First-principles data

In4GaPSb4 (space group Cm), neutral missing antimony atom (v_{Sb}) (site 1 of 4), 30-atom cell, chemical potentials of the pure elements by WC (remark: doubtful: it includes the strain energy of another functional's geometry) -> formation enthalpy 2.22 eV
Rh4NiZn (space group C2/m), (0 1 0) facet, film thickness 3.9 Å by DFT (LDA) -> workfunction 4.50 eV
CoNiCu2 (space group P3m1), (11-20) facet, film thickness 7.4 Å by DFT-PBEsol -> γ_surf 2.36 J m-2
ZrTiAu6 (space group C2/m), neutral missing zirconium atom (v_{Zr}), simulation box of 32 atoms by DFT-r2SCAN -> DOS within ~0.4 eV of EF 0.607 states/eV per atom
Ca5Ag (space group C2/m), neutral Ag vacancy, 36-atom cell by DFT-PBEsol -> DOS within ~0.4 eV of EF 1.126 states/eV per atom
Mg6Sn5Bi (space group Immm), (0 0 1) facet, film thickness 21.7 Å by DFT-PBEsol -> workfunction 3.86 eV
Hf2VN3 (space group P-3m1), (10-10) facet, film thickness 8.1 Å by DFT-PBEsol (remark: doubtful) -> workfunction 3.81 eV
RbMgRhCl6 (space group P312) by HISS (remark: doubtful) -> directionally averaged hole effective mass (harmonic mean) 5.980 m_e
TiNb2Ga2 (space group P4/mbm) by DFT-r2SCAN -> length of lattice vector a 6.871 Å, c lattice constant 3.514 Å, density ρ 7.469 g/cm3, mean NN distance 2.577 Å, minimum nearest-neighbour distance 2.476 Å
Al8P7As (space group Amm2), neutral missing phosphorus atom (v_{P}) (site 2 of 5), simulation box of 32 atoms by rMGGAC (remark: doubtful) -> total spin moment per cell 1 μ_B
U2SiGeO8 (space group I-4) by DFT-PBEsol -> maximum local spin moment 1.659 μ_B
Pb4CdTe5 (space group C2/m), (1 0 0) facet, film thickness 15.4 Å by DFT-PBEsol -> electron affinity χ 4.01 eV